LiPd3H4(011) surface (Cccm) by DFT-r2SCAN -> vacuum work function 4.3 eV
In3Sn (Pm-3m) by DFT-PBEsol -> magnetic moment per atom 0.0 μB per atom